| compound | symmetry | system | functional | result | measured |
|---|---|---|---|---|---|
| tetragonal Hf4SnGeSi2O16 | P-4m2 | point defect O_{i}^{0}, supercell size: 24 atoms | PBEsol | calculated max. energy gap near E_F 2.618 eV; calculated ε(lowest unoccupied) − ε(highest occupied) 2.618 eV | - |
| LiAuI4 | P21/c | neutral Li-on-Au antisite, 24-atom cell | HSE06@PBE | calculated max. energy gap near E_F 2.018 eV; calculated ε(lowest unoccupied) − ε(highest occupied) 1.101 eV | - |
| B1 lithium chloride | - | point defect Zn_{Li}, 1 of 27 replaced | PBE0 | calculated max. energy gap near E_F 4.176 eV; calculated ε(lowest unoccupied) − ε(highest occupied) 2.154 eV; net spin magnetization integrated over the cell 1 μB; highest spin moment of any atom 0.421 μB | undoped LiCl (rock-salt, Fm-3m): band gap 9.5 eV (approximate) |
| Hf3ZrO8 | Pmm2 | Y substituting for Hf (site 1 of 2), 1 in 6 | LDA | calculated max. energy gap near E_F 4.261 eV; calculated ε(lowest unoccupied) − ε(highest occupied) 0.000 eV | - |